DFT results

We ran PBEsol on the band of the antisymmetric Ru-C stretch of C bonded to O and Ru (one mode per cell) at the reacting site before the step O-Ru(C5H5)(CO)2* + H2O → O-Ru(OH)(CO)2* + CpH (earlier: RuCpEt(CO)2 binds at O-H and loses Et as C2H6) on α-cristobalite SiO2(101) with 4.9 single silanols per nm² (1.6 nm² cell) (remark: such values missed their lab check in r2SCAN+rVV10) and found that its harmonic wavenumber is 508 cm-1.

We ran LC-ωPBE-D3(BJ)/SMD//B3LYP-D4 on aqueous-phase Si-N cleavage by HF + H3PO4 in Si(OH)3-NHSi(OH)3 (SiN cluster model) (extra explicit H2O: 3, etchant: 1 mol/L, preassociated, mechanism: associative) (remark: this method missed its lab check) and found that its Gibbs free energy of the reactant complex relative to the separated reactants at 25 °C is 21.7 kJ/mol, its free energy of the adduct intermediate relative to the isolated reactants at 25 °C is -2.4 kJ/mol, its Gibbs free energy of TS2 (Si–N bond cleavage) relative to the separated reactants at 25 °C is 5.8 kJ/mol and its Gibbs free energy of the product complex relative to the separated reactants at 25 °C is -60.8 kJ/mol.